amorphous In-Ga-Zn-O (In:Ga:Zn = 2:3:1), Ga atom (bonded to 5 O; 3.31 Å from the defect) at an O vacancy with one H 5.5 Å away (charge +1; as H on metal; the missing O was bonded to 1 In and 2 Ga; the metals nearest to the vacant site are Ga at 1.8 Å, Ga at 2.1 Å, In at 2.3 Å, Ga at 2.8 Å and Ga at 3.3 Å) by r2SCAN (remark: such values missed their lab check; a learned potential made the glass) → quadrupole coupling C_Q of ⁷¹Ga -15.4 MHz, field-gradient asymmetry η 0.82
In-Ga-O in the amorphous phase (In:Ga at. ratio 1:5), Ga atom (bonded to 4 O; 3.82 Å from the defect) at an O vacancy holding one H (charge -1; as H on metal; the missing O was bonded to 1 In and 2 Ga; nearest metals Ga at 1.3 Å, Ga at 2.0 Å, In at 2.2 Å, Ga at 3.5 Å and Ga at 3.6 Å) by r2SCAN (remark: such values missed their lab check; a learned potential made the glass; metals trap two of the electrons, and in HSE06 such forms are almost never as stable as charge +1) → quadrupole coupling C_Q of ⁷¹Ga 15.5 MHz, field-gradient asymmetry η 0.45
Ga-Zn-O in the amorphous phase (Ga:Zn at. ratio 2:1), Ga atom (bonded to 4 O at 1.82 to 1.96 Å), quenched sample no. 3, free of defects by r2SCAN with semicore states (remark: such values missed their lab check; a learned potential made the glass) → quadrupole coupling C_Q of ⁷¹Ga 19.8 MHz
low-density a-InGaZnO4 (ρ = 5.24 g/cm³), Ga atom (bonded to 5 O; to 4 O without the defect; 2.76 Å from the defect) at an O vacancy holding one H (charge -1; as H on metal; the missing O was bonded to 2 In and 1 Zn; nearest metals In at 1.5 Å, In at 1.8 Å, Zn at 2.1 Å, Ga at 3.3 Å and Zn at 3.5 Å) by LAK on r2SCAN geometries (remark: such values missed their lab check; a learned potential made the glass; it may ionize in a larger cell; metals trap two of the electrons, and in HSE06 such forms are almost never as stable as charge +1) → quadrupole coupling C_Q of ⁷¹Ga -22.1 MHz
Ga-Zn-O in the amorphous phase (Ga:Zn at. ratio 1:1), Ga atom (bonded to 4 O; 3.44 Å from the defect) at an O vacancy (charge 0; the missing O was bonded to 2 Ga and 1 Zn; nearest metals Zn at 1.4 Å, Ga at 1.7 Å, Ga at 3.0 Å, Ga at 3.1 Å and Ga at 3.4 Å) by LAK on r2SCAN geometries (remark: such values missed their lab check; a learned potential made the glass) → quadrupole coupling C_Q of ⁷¹Ga 13.6 MHz
Ga-Zn-O in the amorphous phase (Ga:Zn at. ratio 5:1), Ga atom (neighbours O at 1.84, 1.89, 1.89, 1.93 and 2.23 Å; nearest metal Ga at 2.86 Å; 3.77 Å from the defect) at an O vacancy (charge +2; the missing O was bonded to 3 Ga; nearest metals Ga at 2.1 Å, Ga at 2.6 Å, Ga at 2.7 Å, Ga at 2.9 Å and Ga at 3.8 Å) by HSE06 on r2SCAN geometries (remark: such values missed their lab check; a learned potential made the glass; includes a lasting rearrangement of the glass) → quadrupole coupling C_Q of ⁷¹Ga -15.5 MHz, field-gradient asymmetry η 0.67
In-Ga-O in the amorphous phase (In:Ga at. ratio 1:2), Ga atom (bonded to 4 O at 1.85 to 1.88 Å) (the higher in coupling of 2 such), quenched sample no. 3, free of defects by LAK on r2SCAN geometries (remark: such values missed their lab check; a learned potential made the glass) → quadrupole coupling C_Q of ⁷¹Ga 16.5 MHz
amorphous Ga2O3, Ga atom (bonded to 5 O; 2.65 Å from the defect) at interstitial H (charge +1; as a hydroxyl; nearest metals Ga at 2.4 Å, Ga at 2.7 Å, Ga at 3.1 Å, Ga at 3.3 Å and Ga at 3.3 Å) by r2SCAN (remark: such values missed their lab check; a learned potential made the glass) → quadrupole coupling C_Q of ⁷¹Ga -20.2 MHz, field-gradient asymmetry η 0.24
amorphous In-Ga oxide (In:Ga = 1:1), Ga atom (bonded to 4 O; 3.73 Å from the defect) at an O vacancy holding one H (charge -1; as H on metal; the missing O was bonded to 1 In and 2 Ga; nearest metals Ga at 1.6 Å, Ga at 1.6 Å, In at 2.3 Å, In at 3.4 Å and Ga at 3.6 Å) by r2SCAN (remark: such values missed their lab check; a learned potential made the glass; metals trap two of the electrons, and in HSE06 such forms are almost never as stable as charge +1) → quadrupole coupling C_Q of ⁷¹Ga 22.9 MHz, field-gradient asymmetry η 0.50
amorphous In-Ga-Zn oxide (In:Ga:Zn = 1:4:1), Ga atom (bonded to 5 O; 3.78 Å from the defect) at an O vacancy (charge 0; the missing O was bonded to 3 Ga and 1 Zn; nearest metals Ga at 1.4 Å, Ga at 1.8 Å, Ga at 2.4 Å, Zn at 2.5 Å and Ga at 3.7 Å) by r2SCAN (remark: such values missed their lab check; a learned potential made the glass) → quadrupole coupling C_Q of ⁷¹Ga 11.0 MHz, field-gradient asymmetry η 0.68
In-Ga-O in the amorphous phase (In:Ga at. ratio 2:1), Ga atom (bonded to 4 O; 3.10 Å from the defect) at an O vacancy with one H 4.1 Å away (charge -1; as H on metal; the missing O was bonded to 1 In and 2 Ga; the metals nearest to the vacant site are In at 1.6 Å, In at 1.6 Å, In at 2.9 Å, In at 3.2 Å and Ga at 3.5 Å) by r2SCAN (remark: such values missed their lab check; a learned potential made the glass; metals trap two of the electrons, and in HSE06 such forms are almost never as stable as charge +1) → quadrupole coupling C_Q of ⁷¹Ga 15.7 MHz, field-gradient asymmetry η 0.36
amorphous In-Ga-Zn-O (In:Ga:Zn = 3:2:1), Ga atom (bonded to 4 O at 1.83 to 1.89 Å), quenched sample no. 6, free of defects by LAK on r2SCAN geometries (remark: such values missed their lab check; a learned potential made the glass) → quadrupole coupling C_Q of ⁷¹Ga -17.9 MHz